Computed values

Crystal & Symmetry & Case & Theory & Remark & Result & expt. \\
\hline
Ti$_2$Ag & I4/mmm & - & hybrid DFT (HSE06) & - & electronic DOS in a window of about ±0.2 eV centered on the Fermi energy 0.374 states/eV per atom; ⟨v$_F$⟩ 5.284 10⁵ m/s & - \\
Pb$_2$ZnO$_2$Cl$_2$ & C2/m & - & hybrid DFT (HSE06) & - & calculated minimum direct band gap 3.666 eV & - \\
Heusler ZrCo$_2$Al & - & - & DFT (r2SCAN) & - & elastic constant C$_{12}$ 113.0 GPa; elastic constant C$_{44}$ 99.38 GPa; largest on-site spin moment 0.799 Bohr magnetons; isotropic Poisson ratio (VRH) 0.268; isotropic aggregate V$_P$ 6.410 km s⁻¹; aggregate shear-wave velocity V$_S$ 3.610 km s⁻¹ & - \\
Ni5Ag3 & Fmmm & -1.2% uniaxial strain along [100] & DFT (r2SCAN) & - & atomic volume 13.0 Å^3/atom & - \\
C$_{10}$H$_8$BrN$_3$O$_2$ & P2$_1$/m & biaxial ε$_∥$ = -1%, (001) plane & TPSSh & - & calculated E$_{gap}$ 3.13 eV & - \\
Pt$_6$GaGe & I$\bar{4}$2m & biaxial ε$_∥$ = -1.6%, (001) plane & hybrid DFT (HSE06) & - & electronic DOS in a window of about ±0.2 eV centered on the Fermi energy 0.426 states/eV per atom; total energy per atom referenced to zero strain 5.487 meV atom⁻¹; ⟨σ$_∥$⟩ (tension positive) -3.720 GPa & - \\
Mn$_8$Ge & I4/mmm & biaxial ε$_∥$ = +0.8%, (001) plane & DFT (r2SCAN) & - & strain along the (001) plane normal -1.131 % & - \\
Sc$_2$MnCuC & P4/mmm & - & DFT (PBEsol) & not the ground state & lowest Γ-point phonon frequency excluding acoustic modes (imaginary reported as negative) 74.42 cm⁻¹ & - \\
EuCu & P63/mmc & - & DFT (PBEsol) & without LO-TO splitting & highest optical phonon frequency at Γ 218 cm⁻¹ & - \\
VMnCoCu & Pmmm & - & DFT (r2SCAN) & doubtful & orbital magnetic moment of the most magnetic element 0.016 Bohr magnetons; isotropic Poisson ratio (VRH) 0.252; isotropic aggregate V$_P$ 5.425 km s⁻¹; aggregate shear-wave velocity V$_S$ 3.124 km s⁻¹; θ$_D$ from the mean sound velocity 450.1 K & - \\
CdSn$_4$Se$_5$ & I4/mmm & - & DFT (PBEsol) & - & formation energy per atom -0.44 eV/atom & - \\
MnNi2Al3 & P4/mmm & - & DFT (PBEsol) & - & formation energy per atom -0.53 eV/atom & - \\
Au$_6$Al & R$\bar{3}$ & - & r2SCAN+D3(BJ) & - & formation energy per atom -0.08 eV/atom & - \\
Zn2In2As2SeS & Pm & +3.38% shear strain between [100] and [010] & hybrid DFT (HSE06) & - & calculated E$_{gap}$ 0.92 eV & - \\
Tb3ZrP4 & Cmmm & - & DFT (PBEsol) & - & net magnetization 2.21 Bohr magnetons per atom & - \\
Sr$_2$SiCN$_4$ & C2/m & biaxial ε$_∥$ = -2.4%, (001) plane & DFT (r2SCAN) & - & hole effective mass (harmonic mean over directions) 1.289 m_e; total energy per atom referenced to zero strain 4.625 meV atom⁻¹; ⟨σ$_∥$⟩ (tension positive) -1.398 GPa & - \\
Mg$_2$Cd$_2$S$_3$Se & R3m & - & DFT (PBEsol) & - & calculated E$_{gap}$ 1.23 eV & - \\
Bi$_4$As$_2$Se$_3$ & P$\bar{3}$m1 & -1.5% [1$\bar{1}$00] uniaxial strain & HSE06+D3 & - & cell parameter a 4.114 Å; cell parameter along the c axis 16.83 Å; ρ 8.156 g/cm^3; ⟨d$_{NN}$⟩ 2.859 Å; d$_{min}$(Se–first shell) 2.817 Å; distance from Se to its farthest first-shell neighbor 3.073 Å & - \\
Ir$_4$CuAl$_3$ & Pmmm & - & DFT (PBEsol) & - & θ$_D$ from the mean sound velocity 400.3 K & - \\
TiCo2CuAlGa & Pmm2 & Pmm2 order with 50% unlike pairs & PET-OMat-S (machine-learned potential) & - & formation energy per atom -0.35 eV/atom & - \\
Ge$_4$SSe$_3$ & Pm & +1% [010] uniaxial strain & DFT (LDA) & doubtful: it relaxed to a cell whose proportions differ from the given one's by over 8% & hole effective mass (harmonic mean over directions) 0.360 m_e; total energy per atom referenced to zero strain 0.422 meV atom⁻¹; applied uniaxial stress (σ > 0 for tension) 0.625 GPa & - \\
PuBi & Fm-3m & - & DFT (LDA) & - & formation energy per atom -0.34 eV/atom & formation enthalpy -117 kJ/mol (298 K) \\
Hf2MoMn3 & R-3m & - & DFT (PBEsol) & - & bulk modulus B 198 GPa & - \\
Ge & C2/m & - & DFT (r2SCAN) & - & average distance from the Ge site to its 4 nearest neighbors 2.462 Å & - \\
GaAlTe$_2$ & I4/mcm & - & DFT (r2SCAN) & - & hole effective mass (harmonic mean over directions) 0.385 m_e & - \\
C$_4$H$_4$BI$_3$N$_2$ & P$\bar{1}$ & - & PET-MAD-S 1.6+D3(BJ) (machine-learned potential) & without LO-TO splitting & highest optical phonon frequency at Γ 3225 cm⁻¹ & - \\
GeSi6C & Amm2 & -0.75% uniaxial strain along [001] & PET-MAD-S 1.6 (machine-learned potential) & - & atomic volume 17.6 Å^3/atom & - \\
RuPtCuAl & F$\bar{4}$3m & - & AM05 & doubtful & DOS spin polarization near E$_F$ -4.59 %; largest on-site spin moment 0.178 Bohr magnetons & - \\
Cu$_3$BiTe$_4$ & I$\bar{4}$2m & - & DFT (PBEsol) & - & calculated E$_{gap}$ 0.00 eV & - \\
Pt$_3$Zn$_2$Sn & P$\bar{3}$m1 & - & DFT (PBEsol) & - & formation energy per atom -0.41 eV/atom & - \\
V$_2$Cu & Fmmm & - & MACE-MPA-0 (machine-learned potential) & - & formation energy per atom 0.03 eV/atom & - \\
TiVAl & I4mm & - & DFT (r2SCAN) & - & net magnetization 0.60 Bohr magnetons per atom & - \\